DFT results

When atomic H adsorbed on amorphous HfO2 with 6.7 F per nm² (coverage of 0.84 nm⁻²) is calculated with r2SCAN+rVV10 (remark: one small patch, and a learned potential made the glass; the surface is metastable, as it has a lower form), the surface preparation energy (distortion to the adsorption geometry) is 1.67 eV, the interaction energy of the strained adsorbate and surface in the distortion/interaction analysis is -2.52 eV, the nonlocal correlation contribution to the adsorption energy (dispersion) is -0.07 eV, the ZPE change on adsorption is 0.31 eV and the ω$_{max}$ of the adsorbate (harmonic) is 3685 cm⁻¹.
We ran r2SCAN+rVV10 on Ta on Mo's site beside an adatom of H in free-standing monolayer 2H-MoTe2 and found that its ground-state charge for electron chemical potential at midgap is 0.00 e.
When a nitrogen–carbon defect pair (N$_{Si}$–C$_{i}$) in Si-I (charge -1, atom: C with 4 Si at 1.94 to 2.00 Å, part of the defect) is calculated with PBEsol ΔSCF on r2SCAN geometries (remark: such values missed their lab check; one k-point can split like atoms by about 0.3 eV), the C 1s core-level binding energy shift relative to substitutional C on the Si site in charge state 0 is -0.69 eV.
We ran B3LYP-D4/C-PCM with no outer waters on aqueous-phase [Ru(C$_6$H$_5$N$_3$)(H$_2$O)$_5$]2+ (octahedral, singlet, ligand bound by 1 ring N, protonated at ring N; ligand, in any protonation state: benzotriazole) and found that its highest harmonic frequency is 3808 cm⁻¹.